DFT results

crystal & symmetry & case & functional & D(E) averaged from about 0.4 eV below to about 0.4 eV above E$_{F}$ [states/eV per atom] \\
\hline
Al$_{5}$Ir & I4/mcm, tetragonal & point defect Ir$_{i}^{×}$, 48-atom host supercell & optB88-vdW & 0.286 \\